Crystal; Symmetry; System; Method; Average DOS within approximately ±0.2 eV of the Fermi level [states/eV per atom]
LaAg2Zn; R-3m; (11-20) surface, 6.9 Å film; r2SCAN+SOC; 0.742